Computed values

1. (310) Na2AuAs surface (Cmcm): r²SCAN E_surf 0.6 J m⁻²
2. Ti4Sb7Se17 (P1): r²SCAN+D4 mean atomic volume 28 Å³/atom
3. Ba3Te2O9 (R-3c): HSE calculated E_gap 4.7 eV
4. Ni2Mo3O12 (C2/c): r²SCAN+U formation enthalpy -1.6 eV per atom
5. (11-20) WSi2P4 surface (R3m): r²SCAN E_surf 1.4 J m⁻²
6. TiSn6O8 (I-4), (112) surface: r²SCAN+rVV10 E_surf 0.5 J m⁻²
7. alpha-PbO2-type GeO2 (Pbcn): r²SCANh formation enthalpy -1.8 eV per atom; vs measured: GeO2 (hexagonal, P3121): formation enthalpy -132.2 kcal/mol (298 K)
8. Th3NiPt2 (Cmcm), neutral Vac_Ni center, Ni-rich: r²SCAN E_f 1.7 eV
9. MnCoAl2 (I4/mmm): r²SCAN (remark: the magnetic order is undecided) magnetic moment per atom 0.0 Bohr magnetons per atom
10. (111) Mg8IrAu7Sn8 surface (F-43m): RPBE Ead of H using RPBE 0.07 eV, Ead of S using RPBE -1.10 eV, DFT-RPBE ΔΔE_ads(H − S) 1.16 eV
11. Ni16Be8Si8H (I4mm), no spin: r²SCAN mean atomic volume 10 Å³/atom
12. Ni5AlTe2 (I4/mmm): GGA-PBEsol mean atomic volume 15 Å³/atom
13. Rh3Ir (P6_3/mmc): r²SCAN K0 305 GPa
14. Ba3AlO3NH2 (Cmce): r²SCAN+rVV10 formation enthalpy -2.2 eV per atom
15. RbLiBa2Th4CO3F12 (Cmme): r²SCAN+rVV10 volumetric mass density 7.21 g/cc, energy above the lowest-energy combination of other phases -10 meV atom⁻¹, energy of cohesion 6.33 eV per atom
16. (001) NaGdAg8Cd2Sn4Se8S8 surface (C2): r²SCAN+rVV10 E_surf 0.4 J m⁻²
17. (105) Hf5C4N surface (Immm): r²SCAN work function 3.4 eV
18. Sb(SO4)F3 (P2_13): r²SCAN+rVV10 magnetic moment per atom 0.0 Bohr magnetons per atom
19. GeSi8C9 (P6_3cm): r²SCAN+rVV10 formation enthalpy -0.2 eV per atom
20. (10-10) NdBeB2ON3 surface (P31c): r²SCAN E_surf 1.7 J m⁻²
21. AgCuGaAlTe4 (I-4): HSE calculated min. direct gap 1.51 eV, calculated Eg^SOC 1.29 eV, volumetric mass density 5.53 g/cc, energy above the lowest-energy combination of other phases 11 meV atom⁻¹
22. wollastonite (CaSiO3) (P-1), (001) surface: r²SCAN valence band maximum below the vacuum level 6.1 eV
23. samarium aluminate perovskite: HSE (remark: 4f levels left out) calculated E_gap 6.2 eV
24. Bi3Ga5O12 (Ia-3d): r²SCAN formation enthalpy -1.8 eV per atom